* TeSe<sub>2</sub> (space group P4<sub>3</sub>2<sub>1</sub>2, No. 96), neutral tellurium antisite on the selenium site (Te<sub>Se</sub>), periodic cell with 24 atoms: DFT-PBE calculated widest band gap in the vicinity of the Fermi level 0.455 eV, calculated HOMO-LUMO gap 0.455 eV